DFT results

- Si, interstitial C (Cᵢ), C2v-symmetric defect, net charge 0: HSE06 at r2SCAN's lattice minimum C-Si bond distance at the defect in the 64-site cell with one k-point 1.729 Å